Relaxed structures from a DFT study of RuF5 adsorbed on Ru(0001) precovered with 9.8 O per nm²

They can include metastable forms and reference structures, such as a clean host or a free molecule. Learned potentials proposed many of the starting structures, and made any amorphous part.

A slab (F5O10Ru65), relaxed in rev-vdW-DF2 with the first 32 atoms held:
80
Lattice="10.8425 0 0 -5.4212 9.3898 0 0 0 25" pbc="T T F"
Ru 0 1.565 6
Ru 2.711 1.565 6
Ru 5.421 1.565 6
Ru 8.132 1.565 6
Ru -1.355 3.912 6
Ru 1.355 3.912 6
Ru 4.066 3.912 6
Ru 6.777 3.912 6
Ru -2.711 6.26 6
Ru 0 6.26 6
Ru 2.711 6.26 6
Ru 5.421 6.26 6
Ru -4.066 8.607 6
Ru -1.355 8.607 6
Ru 1.355 8.607 6
Ru 4.066 8.607 6
Ru 1.355 0.783 8.138
Ru 4.066 0.783 8.138
Ru 6.777 0.783 8.138
Ru 9.487 0.783 8.138
Ru 0 3.13 8.138
Ru 2.711 3.13 8.138
Ru 5.421 3.13 8.138
Ru 8.132 3.13 8.138
Ru -1.355 5.477 8.138
Ru 1.355 5.477 8.138
Ru 4.066 5.477 8.138
Ru 6.777 5.477 8.138
Ru -2.711 7.825 8.138
Ru 0 7.825 8.138
Ru 2.711 7.825 8.138
Ru 5.421 7.825 8.138
Ru -1.364 3.914 10.248
Ru 1.36 3.908 10.234
Ru -0.004 6.268 10.236
Ru -0.015 1.569 10.279
Ru 2.721 1.587 10.254
Ru 5.418 1.574 10.277
Ru 8.123 1.559 10.311
Ru 4.058 3.917 10.264
Ru 6.768 3.905 10.253
Ru -2.711 6.269 10.271
Ru 2.699 6.27 10.253
Ru 5.428 6.295 10.292
Ru -4.09 8.606 10.274
Ru -1.363 8.617 10.271
Ru 1.353 8.624 10.305
Ru 4.064 8.603 10.302
Ru 4.067 5.503 12.328
Ru 9.501 0.841 12.404
Ru 1.368 0.871 12.361
Ru -0.017 3.102 12.39
Ru 8.173 3.11 12.401
Ru 5.434 3.173 12.445
Ru 1.341 5.497 12.366
Ru 6.779 5.498 12.398
Ru 0.03 7.811 12.391
Ru 2.645 7.756 12.396
Ru 6.861 0.746 12.483
Ru 4.069 0.778 12.457
Ru 2.701 3.156 12.463
Ru -1.36 5.479 12.519
Ru -2.72 7.811 12.456
Ru 5.355 7.773 12.513
O 5.476 1.562 13.595
O 1.33 3.941 13.628
O 6.815 3.92 13.623
O 4.071 4.058 13.647
O -1.292 8.593 13.643
O -4.124 8.718 13.562
O 2.68 1.588 13.679
O -1.338 3.785 13.684
O -2.798 6.27 13.7
O 0.089 6.307 13.67
F 10.12 1.01 14.444
F 2.47 7.129 14.431
F 7.532 0.533 14.491
Ru 3.684 8.684 14.5
F 5.051 7.217 14.55
F 3.524 8.716 16.363

A slab (F5O10Ru65, net moment 2.4 μB), relaxed in rev-vdW-DF2 with the first 32 atoms held:
80
Lattice="10.8425 0 0 -5.4212 9.3898 0 0 0 25" pbc="T T F"
Ru 0 1.565 6
Ru 2.711 1.565 6
Ru 5.421 1.565 6
Ru 8.132 1.565 6
Ru -1.355 3.912 6
Ru 1.355 3.912 6
Ru 4.066 3.912 6
Ru 6.777 3.912 6
Ru -2.711 6.26 6
Ru 0 6.26 6
Ru 2.711 6.26 6
Ru 5.421 6.26 6
Ru -4.066 8.607 6
Ru -1.355 8.607 6
Ru 1.355 8.607 6
Ru 4.066 8.607 6
Ru 1.355 0.783 8.138
Ru 4.066 0.783 8.138
Ru 6.777 0.783 8.138
Ru 9.487 0.783 8.138
Ru 0 3.13 8.138
Ru 2.711 3.13 8.138
Ru 5.421 3.13 8.138
Ru 8.132 3.13 8.138
Ru -1.355 5.477 8.138
Ru 1.355 5.477 8.138
Ru 4.066 5.477 8.138
Ru 6.777 5.477 8.138
Ru -2.711 7.825 8.138
Ru 0 7.825 8.138
Ru 2.711 7.825 8.138
Ru 5.421 7.825 8.138
Ru -0.03 1.558 10.248
Ru 2.704 6.276 10.247
Ru 2.734 1.568 10.282
Ru 5.385 1.581 10.29
Ru 8.159 1.567 10.252
Ru -1.367 3.898 10.286
Ru 1.356 3.914 10.285
Ru 4.074 3.891 10.275
Ru 6.767 3.887 10.258
Ru -2.714 6.266 10.27
Ru 0 6.268 10.255
Ru 5.431 6.267 10.265
Ru -4.069 8.607 10.287
Ru -1.346 8.622 10.267
Ru 1.356 8.595 10.279
Ru 4.048 8.619 10.259
Ru -1.322 5.436 12.324
Ru 4.044 5.464 12.327
Ru 1.346 5.584 12.332
Ru 1.366 0.8 12.418
Ru 6.769 0.778 12.411
Ru -0.062 3.121 12.386
Ru 8.158 3.147 12.408
Ru 6.801 5.578 12.41
Ru 5.501 7.747 12.418
Ru -2.807 7.762 12.41
Ru 0.06 7.778 12.367
Ru 2.676 7.762 12.36
Ru 4.051 0.767 12.489
Ru 9.488 0.776 12.464
Ru 2.715 3.146 12.537
Ru 5.412 3.157 12.517
O 6.862 4.015 13.624
O -1.32 8.445 13.571
O 4.032 8.462 13.588
O 2.679 1.503 13.718
O 5.451 1.499 13.69
O 0.011 1.569 13.653
O 8.116 1.56 13.653
O 1.179 4.076 13.704
O 4.058 4.086 13.707
O 6.781 7.025 13.818
F -1.165 5.375 14.42
F 1.272 6.559 14.53
Ru 0.55 4.927 15.419
F -0.213 3.355 16.017
F 2.175 4.598 16.236
F -0.079 5.952 16.825

A slab (F5O10Ru65, net moment 1.2 μB), relaxed in rev-vdW-DF2 with the first 32 atoms held:
80
Lattice="10.8425 0 0 -5.4212 9.3898 0 0 0 25" pbc="T T F"
Ru 0 1.565 6
Ru 2.711 1.565 6
Ru 5.421 1.565 6
Ru 8.132 1.565 6
Ru -1.355 3.912 6
Ru 1.355 3.912 6
Ru 4.066 3.912 6
Ru 6.777 3.912 6
Ru -2.711 6.26 6
Ru 0 6.26 6
Ru 2.711 6.26 6
Ru 5.421 6.26 6
Ru -4.066 8.607 6
Ru -1.355 8.607 6
Ru 1.355 8.607 6
Ru 4.066 8.607 6
Ru 1.355 0.783 8.138
Ru 4.066 0.783 8.138
Ru 6.777 0.783 8.138
Ru 9.487 0.783 8.138
Ru 0 3.13 8.138
Ru 2.711 3.13 8.138
Ru 5.421 3.13 8.138
Ru 8.132 3.13 8.138
Ru -1.355 5.477 8.138
Ru 1.355 5.477 8.138
Ru 4.066 5.477 8.138
Ru 6.777 5.477 8.138
Ru -2.711 7.825 8.138
Ru 0 7.825 8.138
Ru 2.711 7.825 8.138
Ru 5.421 7.825 8.138
Ru 2.701 1.563 10.248
Ru 4.061 3.933 10.248
Ru 2.73 6.257 10.248
Ru 5.396 6.259 10.25
Ru 0.005 1.573 10.278
Ru 5.427 1.56 10.25
Ru 8.123 1.577 10.281
Ru -1.358 3.907 10.313
Ru 1.352 3.91 10.28
Ru 6.774 3.911 10.281
Ru -2.695 6.248 10.269
Ru -0.022 6.251 10.267
Ru -4.068 8.611 10.259
Ru -1.358 8.601 10.303
Ru 1.352 8.609 10.258
Ru 4.064 8.602 10.281
Ru 9.485 0.792 12.318
Ru 1.314 0.806 12.392
Ru 6.817 0.803 12.388
Ru 0.051 3.1 12.432
Ru 2.684 3.123 12.381
Ru 5.446 3.123 12.381
Ru 8.08 3.102 12.432
Ru 1.356 5.457 12.39
Ru 6.777 5.454 12.388
Ru 2.736 7.855 12.405
Ru 5.397 7.862 12.402
Ru 4.066 0.766 12.503
Ru -1.354 5.408 12.451
Ru 4.06 5.479 12.456
Ru -2.707 7.82 12.513
Ru -0.005 7.821 12.512
O 2.611 1.616 13.649
O 5.525 1.615 13.647
O 4.069 3.884 13.623
O 2.698 6.275 13.642
O 5.437 6.277 13.63
O -2.736 6.146 13.656
O 0.028 6.149 13.657
O -1.357 8.601 13.738
O -4.181 8.682 13.661
O 1.472 8.68 13.659
F 9.487 1.078 14.329
F 0.608 3.149 14.527
F 7.524 3.137 14.527
Ru -1.355 3.138 14.669
F -1.358 4.833 15.432
F -1.357 2.421 16.398

A slab (F5O10Ru65, net moment 2.4 μB), relaxed in rev-vdW-DF2 with the first 32 atoms held:
80
Lattice="10.8425 0 0 -5.4212 9.3898 0 0 0 25" pbc="T T F"
Ru 0 1.565 6
Ru 2.711 1.565 6
Ru 5.421 1.565 6
Ru 8.132 1.565 6
Ru -1.355 3.912 6
Ru 1.355 3.912 6
Ru 4.066 3.912 6
Ru 6.777 3.912 6
Ru -2.711 6.26 6
Ru 0 6.26 6
Ru 2.711 6.26 6
Ru 5.421 6.26 6
Ru -4.066 8.607 6
Ru -1.355 8.607 6
Ru 1.355 8.607 6
Ru 4.066 8.607 6
Ru 1.355 0.783 8.138
Ru 4.066 0.783 8.138
Ru 6.777 0.783 8.138
Ru 9.487 0.783 8.138
Ru 0 3.13 8.138
Ru 2.711 3.13 8.138
Ru 5.421 3.13 8.138
Ru 8.132 3.13 8.138
Ru -1.355 5.477 8.138
Ru 1.355 5.477 8.138
Ru 4.066 5.477 8.138
Ru 6.777 5.477 8.138
Ru -2.711 7.825 8.138
Ru 0 7.825 8.138
Ru 2.711 7.825 8.138
Ru 5.421 7.825 8.138
Ru -1.357 3.919 10.246
Ru 6.769 3.907 10.25
Ru 0.003 1.558 10.273
Ru 2.704 1.562 10.264
Ru 5.428 1.556 10.261
Ru 8.121 1.552 10.254
Ru 1.36 3.921 10.284
Ru 4.056 3.934 10.254
Ru -2.692 6.27 10.301
Ru -0.007 6.269 10.273
Ru 2.729 6.258 10.257
Ru 5.405 6.265 10.283
Ru -4.082 8.614 10.252
Ru -1.344 8.611 10.3
Ru 1.342 8.611 10.269
Ru 4.076 8.61 10.302
Ru 0.034 3.124 12.312
Ru 8.114 3.177 12.283
Ru 1.306 0.813 12.407
Ru 6.816 0.829 12.404
Ru 9.464 0.835 12.353
Ru 2.676 3.141 12.403
Ru 5.447 3.114 12.396
Ru -1.434 5.384 12.44
Ru 6.822 5.446 12.374
Ru 1.374 5.455 12.399
Ru -2.703 7.825 12.442
Ru 2.74 7.856 12.42
Ru 5.407 7.87 12.412
Ru 4.075 0.778 12.535
Ru 4.048 5.484 12.464
Ru -0.028 7.806 12.503
O 4.077 3.887 13.629
O -0.04 6.121 13.622
O 5.515 6.259 13.602
O -4.125 8.648 13.645
O 1.451 8.676 13.647
O 2.585 1.637 13.664
O 5.546 1.633 13.688
O 2.697 6.288 13.672
O -1.399 8.548 13.729
O -2.358 4.19 13.954
F 9.221 1.281 14.416
F 0.131 3.279 14.415
Ru -1.597 3.084 15.405
F 7.57 2.745 16.102
F -1.345 4.664 16.321
F -0.706 2.108 16.715

A slab (F5O10Ru65, net moment 0.3 μB), relaxed in rev-vdW-DF2 with the first 32 atoms held:
80
Lattice="10.8425 0 0 -5.4212 9.3898 0 0 0 25" pbc="T T F"
Ru 0 1.565 6
Ru 2.711 1.565 6
Ru 5.421 1.565 6
Ru 8.132 1.565 6
Ru -1.355 3.912 6
Ru 1.355 3.912 6
Ru 4.066 3.912 6
Ru 6.777 3.912 6
Ru -2.711 6.26 6
Ru 0 6.26 6
Ru 2.711 6.26 6
Ru 5.421 6.26 6
Ru -4.066 8.607 6
Ru -1.355 8.607 6
Ru 1.355 8.607 6
Ru 4.066 8.607 6
Ru 1.355 0.783 8.138
Ru 4.066 0.783 8.138
Ru 6.777 0.783 8.138
Ru 9.487 0.783 8.138
Ru 0 3.13 8.138
Ru 2.711 3.13 8.138
Ru 5.421 3.13 8.138
Ru 8.132 3.13 8.138
Ru -1.355 5.477 8.138
Ru 1.355 5.477 8.138
Ru 4.066 5.477 8.138
Ru 6.777 5.477 8.138
Ru -2.711 7.825 8.138
Ru 0 7.825 8.138
Ru 2.711 7.825 8.138
Ru 5.421 7.825 8.138
Ru 8.12 1.573 10.249
Ru -0.007 1.555 10.271
Ru 2.731 1.578 10.258
Ru 5.42 1.554 10.267
Ru -1.386 3.922 10.301
Ru 1.371 3.921 10.279
Ru 4.043 3.92 10.347
Ru 6.786 3.918 10.283
Ru -2.73 6.249 10.261
Ru 0.014 6.249 10.254
Ru 2.71 6.238 10.27
Ru 5.421 6.23 10.257
Ru -4.073 8.611 10.258
Ru -1.361 8.635 10.279
Ru 1.348 8.633 10.27
Ru 4.065 8.621 10.265
Ru -2.693 7.846 12.346
Ru 2.68 7.841 12.337
Ru -0.006 7.879 12.345
Ru 1.279 0.704 12.403
Ru 4.072 0.715 12.416
Ru 6.793 0.705 12.432
Ru 9.573 0.74 12.418
Ru 8.2 3.12 12.444
Ru -0.038 3.151 12.353
Ru -1.372 5.489 12.409
Ru 4.065 5.498 12.442
Ru 5.42 7.932 12.411
Ru 2.696 3.127 12.47
Ru 5.414 3.138 12.46
Ru 1.369 5.467 12.48
Ru 6.785 5.472 12.476
O 2.667 1.467 13.61
O 5.427 1.487 13.646
O 8.211 1.492 13.64
O 5.412 6.349 13.623
O -2.68 6.367 13.64
O -0.024 6.364 13.606
O 1.221 3.822 13.671
O 6.833 3.872 13.674
O 2.727 6.392 13.65
O 0.003 0.001 13.814
F 3.986 3.892 14.437
F 2.396 4.814 16.339
F 3.946 2.088 16.373
F 5.527 4.791 16.374
Ru 3.954 3.897 16.474
F 3.94 3.911 18.364
